[DFT (PBE)] Li3As (#191), (11-20) face, slab thickness = 11.3 Å: valence band maximum below the vacuum level = 3.96 eV
[PBE+D3(BJ)] HfCl4 (P2/c): Hf–neighbour distance averaged over the 6 closest atoms = 2.478 angstrom
[DFT (PBEsol)] CuGaSSe (#9) (remark: without LO-TO splitting): maximum zone-center phonon frequency (no LO-TO splitting) = 335 cm-1
[DFT-LDA] Zr4WC5 (#166), neutral C vacancy (site 2 of 3), relative to the pure elements, supercell of 30 atoms (remark: doubtful: it includes the strain energy of another functional's geometry): defect formation energy = 1.18 eV
[r2SCAN meta-GGA] NaLiCO3 (#12) (remark: doubtful: the cell and its end members may not have kept one structure): E_mix (ref. Na2CO3 and Li2CO3, both C2/m) = 56.58 meV per atom
[RPBE] monoclinic InGaO3 (C2/m), (100) surface, 12.7 Å film: valence band maximum below the vacuum level = 6.51 eV
[DFT (PBEsol)] GeSi3 (#160), neutral Si vacancy (next to 4 Si), 28-atom simulation cell (remark: doubtful): net spin magnetic moment per cell = 0.220 μ_B, maximum spin magnetic moment on a single atom = 0.036 μ_B
[DFT (PBE)] NaAlAsI (#69): lowest q = 0 optical phonon frequency ν_opt (minus sign if imaginary) = 38.02 cm-1, mean high-frequency relative permittivity = 7.523